First-principles data

Crystal  Case  Functional  Remark  d(Te–C) for the 5th–6th nearest C atoms among those neighbouring Te or its original site [Å]  Te–C bond-stretching force constant (5th to 6th closest C atoms among the neighbours of Te and of its original site) [eV/Å²]  Interatomic distance between Te and the 7th nearest of the carbon atoms neighboring it or its starting position [Å]  k_stretch(Te–C) for the 7th closest C to Te among those adjacent to it or to its initial site [eV/Å²]
cubic diamond (C)  Te_C, charge state -1, 1 unpaired electron, off-center Te  DFT-PBEsol  from a small supercell, whose images affect the defect strongly  2.17  7.8  2.29  12.2